Simulation summary

According to DFT-PBEsol, Te_Mg (4-fold site) in hexagonal Mg2Mo3O8 [P63mc] (1 in every 4 substituted) (remark: doubtful: this method may have relaxed the cell to another structure than the given one) has an energy of substitution of 7.68 eV.

According to optB86b-vdW, As_Pt in Cu3Au-type TiPt3 (1 in every 24 substituted) (remark: doubtful: it includes the strain energy of another functional's geometry) has an energy of substitution of 2.41 eV.

At the DFT-HSE06 level, In substituting for Sn (site 1 of 3) in Sn3Ge13 [Cm] (1 in 6) (remark: doubtful: it includes the strain energy of another functional's geometry) shows an energy of substitution of 0.49 eV.

At the SOGGA11 level, Cu substituting for Co in TaCo3 [P63/mmc] (1 in 18) (remark: doubtful: it includes the strain energy of another functional's geometry) shows an energy of substitution of 0.52 eV.

According to r2SCAN+SOC, Ta_Nb in rhombohedral Zr3NbN4 [R-3m] (1 in every 4 substituted) has an energy of substitution of 0.14 eV.

At the DFT-HSE06 level, Li_Cu in chalcopyrite CuGaTe2 (1 in every 8 substituted) (remark: doubtful: it includes the strain energy of another functional's geometry) shows an energy of substitution of -1.23 eV.

At the LAK level, Al_Sn in tetragonal SnS2 [I-42d] (1 in every 10 substituted) (remark: doubtful: it includes the strain energy of another functional's geometry) shows an energy of substitution of -0.43 eV.

At the r2SCAN+D3(BJ) level, K substituting for Ca (6-fold site) in Ca4PdO6 [R-3c] (1 in 16) shows an energy of substitution of 5.43 eV.